DFT results

compound, space group, case, functional, result, measured
tetragonal PdS, -, "Al_Pd (site 3 of 3), 1 in every 16 substituted", HSE06, calculated max. energy gap near E_F 0.981 eV; calculated energy gap between occupied and unoccupied states 0.000 eV, "PdS (P42/m): band gap = 1.6 eV (approximate, n-type)"
Nb3TaHf4N4, "I4mm, No. 107", -, HSE06, electronic density of states near the Fermi level (within about 0.4 eV) 0.348 states/eV per atom; HfNbN–HfTaN mixing energy (P4/nmm endmembers as reference) -0.442 meV/atom, -